Simulation summary

Formula  Case  Functional  Remark  RA of the spin-up channel alone [fΩ m²]  Spin-down areal resistance [fΩ m²]
Mn at the Σ17 (410)[001] symmetric tilt grain boundary in fcc Cu  substituting for Cu, 3.79 solute atoms per nm²  LDA + Landauer transport  the same calculation in r2SCAN missed its lab check on pure metals' clean boundaries; the functionals differ widely on the added resistance; what a magnetic solute adds depends strongly on the functional; may not be converged  0.294  0.497
substitutional Co on the Al site at the Σ5(310)[001] symmetric tilt grain boundary of CsCl-type RuAl  1.18 solute atoms per nm²  r2SCAN + Landauer transport  this method missed its lab check on pure metals' clean boundaries; the functionals differ widely on the added resistance; what a magnetic solute adds depends strongly on the functional; may not be converged  4.99  5.15
bcc Mo(110)/O (44.5 atoms/nm²)/bcc Mo(110) interface  listed from the bottom up, close-packed rows parallel  r2SCAN + Landauer transport  this method missed its lab check on sharp joins of pure metals; an idealized interface; a lower structure may exist  15.8  49.0
Mn at the Σ5 (210)[001] symmetric tilt grain boundary of Rh (fcc)  substituting for Rh, 3.1 solute atoms per nm²  PBEsol + Landauer transport  the same calculation in r2SCAN missed its lab check on pure metals' clean boundaries; what a magnetic solute adds depends strongly on the functional; may not be converged  0.772  0.898